DFT results

formula	symmetry	theory	result
CsICl2	R-3m	r²SCAN+rVV10	size of the I NMR quadrupolar coupling CQ 2928 MHz; position of the highest-frequency peak in the iodine NQR spectrum 878 MHz; Vzz at the Cl nucleus 21.8 ×10²¹ V/m²; chlorine electric field gradient (EFG) asymmetry parameter 0.00; size of the Cl NMR quadrupolar coupling CQ 43.1 MHz; position of the highest-frequency peak in the chlorine NQR spectrum 21.5 MHz
Bi2Ga2In7	C2/m	r2SCAN meta-GGA	size of the Bi NMR quadrupolar coupling CQ 198 MHz; position of the highest-frequency peak in the bismuth NQR spectrum 33.0 MHz
NbBeCaN3	P2_1/m	r2SCAN meta-GGA	size of the Be NMR quadrupolar coupling CQ 0.250 MHz; position of the highest-frequency peak in the beryllium NQR spectrum 0.125 MHz; Vzz at the Nb nucleus 6.40 ×10²¹ V/m²; niobium electric field gradient (EFG) asymmetry parameter 0.57; size of the Nb NMR quadrupolar coupling CQ 49.5 MHz; position of the highest-frequency peak in the niobium NQR spectrum 8.03 MHz
Zn2CoMg	I4/mmm	r2SCAN meta-GGA	size of the Co NMR quadrupolar coupling CQ 46.5 MHz; position of the highest-frequency peak in the cobalt NQR spectrum 9.97 MHz; Vzz at the Zn nucleus -3.20 ×10²¹ V/m²; zinc electric field gradient (EFG) asymmetry parameter 0.00; size of the Zn NMR quadrupolar coupling CQ 9.43 MHz; position of the highest-frequency peak in the zinc NQR spectrum 2.83 MHz